At the HSE06 level, Gd3Y13O24 in P1 shows a calculated band gap E$_{g}$ of 5.52 eV.

At the r2SCAN+U level, Cu$_{3}$Fe$_{4}$O$_{12}$Yb in Im$\bar{3}$, No. 204 shows an electron occupation of the 3d subshell per iron atom of 5.6, a centre of gravity of the occupied Fe 3d states with respect to the Fermi energy of -5.54 eV, an electron occupation of the 2p subshell per oxygen atom of 5.0 and a centre of gravity of the occupied O 2p states with respect to the Fermi energy of -3.08 eV.

At the r2SCAN level, GaNiSrZn in R3m, No. 160 shows an elastic constant C$_{11}$ of 147 GPa, an elastic constant C$_{12}$ of 53.1 GPa, an elastic constant C$_{13}$ of 21.4 GPa, an elastic constant C$_{33}$ of 93.7 GPa, an elastic constant C$_{44}$ of 12.5 GPa and an elastic constant C$_{14}$ of 0.9 GPa.

According to r2SCAN+U, F$_{5}$K$_{2}$V in Immm, No. 71 has an average net Bader charge per K atom of 0.90 e, an average net Bader charge per V atom of 2.12 e and an average net Bader charge per F atom of -0.79 e.

At the r2SCAN level, BeCdSe$_{2}$ in Cm, No. 8 shows an elastic constant C$_{46}$ of 7.3 GPa.

According to r2SCAN+rVV10, CsAsP₂Se₇ in C2, monoclinic has an average net Bader charge per Cs atom of 0.83 e, an average net Bader charge per As atom of 0.70 e, an average net Bader charge per P atom of 0.53 e and an average net Bader charge per Se atom of -0.37 e.

According to r2SCAN, CFeY in Imma, No. 74 has an interband ε$_{2}$ at 3 eV of 10 and an interband ε$_{2}$ at 5 eV of 7.6.

At the r2SCAN + SOC level, Bi$_{6}$MoO$_{12}$ in R$\bar{3}$, No. 148 shows a spin-orbit-induced spin splitting in the valence band of 0.00 meV, a valence-band linear Rashba/Dresselhaus spin-splitting coefficient of 0.00 eV Å, a SOC-induced conduction-band spin splitting of 0.00 meV and a spin-splitting coefficient α$_{CB}$ of 0.00 eV Å.

According to r2SCAN, Ga$_{3}$Ge$_{2}$O$_{14}$Sr$_{3}$Ta in P321, No. 150 has a band gap pressure coefficient of 47.1 meV/GPa, a calculated V(dE_g/dV) of -4.77 eV, a calculated V(∂E$_{g}$^dir/∂V) of -4.22 eV and an incompressibility K of 101 GPa.

At the r2SCAN level, LaCu4As3 in P4/mmm shows an average net Bader charge per La atom of 1.60 e, an average net Bader charge per Cu atom of 0.21 e and an average net Bader charge per As atom of -0.81 e.

At the r2SCAN level, stage-1 C$_{8}$K shows a product of resistivity and electron mean free path along the least favourable axis of 182 ×10⁻¹⁶ Ω m².

At the r2SCAN level, Pd$_{3}$RhZr$_{4}$ in Pm, No. 6 shows an average net Bader charge per Zr atom of 1.59 e, an average net Bader charge per Rh atom of -1.74 e and an average net Bader charge per Pd atom of -1.54 e.

According to HSE06, Ca2ZnSnO5 in Cmc21 has a calculated band gap E$_{g}$ of 3.72 eV.

According to r2SCAN, Al$_{4}$Ca$_{2}$IrPt in Amm2, No. 38 has an interband ε$_{2}$ at 0.5 eV of 52, an interband ε$_{2}$ at 0.75 eV of 37, an interband ε$_{2}$ at 1 eV of 24, an interband ε$_{2}$ at 1.25 eV of 21, an interband ε$_{2}$ at 1.5 eV of 21 and an interband ε$_{2}$ at 2 eV of 8.2.

According to r2SCAN+rVV10, C$_{6}$H$_{9}$ClN$_{2}$O$_{6}$S in P2$_{1}$, No. 4 has an average net Bader charge per C atom of 0.01 e, an average net Bader charge per H atom of 0.33 e, an average net Bader charge per O atom of -1.17 e, an average net Bader charge per N atom of -1.29 e, an average net Bader charge per S atom of 3.22 e and an average net Bader charge per Cl atom of 3.33 e.

According to r2SCAN, F$_{12}$HgRb$_{2}$Zn$_{3}$ in P2$_{1}$/m, No. 11 has a minimum Zn–F interatomic distance of 1.89 Å, a minimum Hg–F interatomic distance of 2.15 Å and a minimum Rb–F interatomic distance of 2.72 Å.

According to r2SCAN+rVV10, CsHP in P1, No. 1 has an effective hole mass along a direction 17 degrees from the crystallographic b axis of 1.7 m_0, a hole effective mass at 14° from [1$\bar{1}$1] of 4.9 m_0 and a hole effective mass at 20° from [10$\bar{1}$] of 16 m_0.

At the r2SCAN level, Y2CuGa in P4/mmm shows an average Bader volume of Y of 16.9 Å³, an average Bader volume of Cu of 25.0 Å³ and an average Bader volume of Ga of 28.7 Å³.

At the r2SCAN level, B$_{4}$C$_{4}$Hf$_{7}$ in Immm, No. 71 shows an average net Bader charge per Hf atom of 1.86 e, an average net Bader charge per B atom of -1.11 e and an average net Bader charge per C atom of -2.15 e.

At the r2SCAN level, GeO$_{6}$S$_{2}$ in P2$_{1}$/c, No. 14 shows an elastic constant C$_{11}$ of 184 GPa, an elastic constant C$_{12}$ of 39.3 GPa, an elastic constant C$_{13}$ of 29.0 GPa, an elastic constant C$_{22}$ of 36.3 GPa, an elastic constant C$_{23}$ of 34.2 GPa and an elastic constant C$_{33}$ of 76.8 GPa.

At the r2SCAN level, As$_{2}$Li$_{2}$Zr in P$\bar{3}$m1, No. 164 shows a V/N of 18.6 Å3/atom.

At the r2SCAN level, Ag3Cu3P2S8 in P1 shows a m$_{e}$* at 14° from c of 0.25 m_0, a m$_{n}$* at 36° to the bc-plane normal of 0.27 m_0 and an electron effective mass at 34° from the b axis of 0.29 m_0.

According to r2SCAN+U, AlCrLi$_{4}$O$_{6}$ in C2, No. 5 has a V/N of 8.1 Å3/atom.

At the r2SCAN+rVV10 level, Cs$_{2}$PoSe$_{2}$Sn in C2/m, No. 12 shows a V/N of 41.8 Å3/atom.

According to r2SCAN, Ni$_{2}$PtSc$_{8}$ in C2/m, No. 12 has a total magnetic moment per atom of 0.05 μ_B/atom.

At the r2SCAN level, EuYSi<sub>4</sub>N<sub>7</sub> in P6<sub>3</sub>mc, hexagonal shows an average Bader volume of Eu of 18.9 Å³, an average Bader volume of Y of 11.9 Å³, an average Bader volume of Si of 3.4 Å³ and an average Bader volume of N of 15.6 Å³.

At the r2SCAN+rVV10 shifted to the HSE06 gap level, RbAgPuS3 in Cmcm shows a calculated energy difference ΔE (absorption onset minus band gap) of 0.25 eV, an E$_{onset}$ (direct absorption, α = 10/μm) of 1.82 eV and a η$_{max}$ of an ideal 0.5 μm thick solar cell (direct transitions only) of 24.3 %.

At the r2SCAN level, BaZn in Pm$\bar{3}$m, No. 221 shows a DOS at E$_{F}$ of 0.72 per eV per atom.

At the r2SCAN level, Al$_{3}$Co$_{2}$Cu in P4/mmm, No. 123 shows an interband ε$_{2}$ at 3 eV of 13 and an interband ε$_{2}$ at 5 eV of 10.

At the r2SCAN+rVV10 level, Cu3Te4 in C2/m shows a product of resistivity and electron mean free path along the least favourable axis of 39.9 ×10⁻¹⁶ Ω m².

According to r2SCAN+rVV10, CeAgIBr<sub>4</sub> in C2/m, monoclinic has a calculated direct band gap of 0.90 eV and a calculated band gap with SOC of 0.81 eV.

According to r2SCAN+rVV10, SbSe$_{3}$TlZn in P2$_{1}$/m, No. 11 has a distance to the convex hull of 49 meV/atom, a cohesive energy per atom of 2.98 eV/atom, a mass density of 6.20 g/cc and a DFT+SOC formation energy of -0.458 eV/atom.